Computed values

ωB97X-D3(BJ) predicts that gaseous Ta(NMe2) (name: (dimethylamido)tantalum) has a Ta-N internuclear distance of 1.930 angstrom.

r²SCAN+rVV10 predicts that one Kr atom on free-standing graphene with a ten-atom hole (two fused rings) whose 8 rim atoms each carry one H (at the transition state for passing through) has a perpendicular distance to the sheet mid-plane of 0.00 angstrom, a lateral offset from the center of the defect of 0.00 angstrom, a Bader charge on Kr of 0.01 e, a minimum interatomic distance d_min between guest krypton and the sheet's hydrogen of 2.59 angstrom, a minimum interatomic distance d_min between guest krypton and the sheet's carbon of 3.34 angstrom and an aperture widening (avg. in-plane shift of nearest atoms away from guest) of 0.07 angstrom.

DLPNO-CCSD(T)/CBS//B3LYP-D4 plus ωB97M-V/SMD solvation predicts that Si–Si oxidation in Si(OH)3–SiH3 (Si cluster model) by CH3COOOH(aq) (3 further explicit waters, etchant at 1 mol/L, multistep oxidation) (remark: this method missed its lab check) has a ΔG‡ at 25 °C (maximum rise in G from the reactants or any prior minimum) of 94.6 kJ mol⁻¹ and a lg(k/s⁻¹) per bond from Eyring theory at 25 °C and c(etchant) = 1 mol/L of -3.8.

LAK + Boltzmann transport predicts that the clean, atomically smooth (110) surface of body-centered cubic tungsten (114 Å² surface cell) (remark: the same calculation in r2SCAN missed its lab check) has a diffuse scattering fraction 1 - p (0 for specular scattering) of 0.028, an excess resistivity × film thickness per surface, thick-film limit, mean over current directions of 0.46 μΩ cm nm, a (ρ_film − ρ0)·t/2 for a thick film with two identical surfaces, j ∥ [001] of 0.40 μΩ cm nm, a (ρ_film − ρ0)·t/2 for a thick film with two identical surfaces, j ∥ [1-10] of 0.51 μΩ cm nm, a 1 - p, unrelaxed (0 for a specular surface) of 0.030 and a slope of film resistivity versus inverse thickness per surface, thick-film limit, if surface scattering were fully diffuse of 16.32 μΩ cm nm.